Simulation summary

When CuCrSnSe₄ (Imma, #74) is calculated with LDA, the total magnetic moment per atom is 0.42 μ_B/atom.
We ran r²SCAN+rVV10 on a (010) slab of In₃AlN₂As₂ (Cm, #8) (5.5 Å thick) (remark: doubtful: it includes the strain energy of another functional's geometry) and found that its specific surface energy is 0.75 J/m2.